Formula, Space group, Case, Functional, Remark, Highest Γ-point phonon frequency [1/cm]
intermetallic VWRhAu, "Pmmm, no. 47", -, DFT (PBEsol), without LO-TO splitting, 241
intermetallic ZrAuAl, "F-43m, no. 216", -, DFT (PBEsol), without LO-TO splitting, 257
scandium zinc gallium germanide ScZnGaGe, "Pmmm, no. 47", -, DFT (PBEsol), without LO-TO splitting, 270
zirconium titanium nickel germanide ZrTiNi2Ge4, "P4mm, no. 99", under 15 GPa, MACE-MPA-0 (machine-learned potential), without LO-TO splitting, 311